First-principles data

HSE06 hybrid DFT run on monoclinic HfO2, Sc_{Hf}-Sc_{Hf} complex, charge -1, spin 1/2, about C1 symmetry, nucleus: Hf with 7 O at 2.04 to 2.23 Å, 2.21 Å from the atom with the most spin (remark: this charge is never the stable one; the isotropic part lacks core polarization) finished: smallest-magnitude principal value of the ¹⁷⁷Hf hyperfine tensor = -15.2 MHz, ¹⁷⁷Hf HFC principal value Aii (second largest in magnitude) = -16.0 MHz, hafnium-177 hyperfine interaction tensor eigenvalue farthest from zero = -17.7 MHz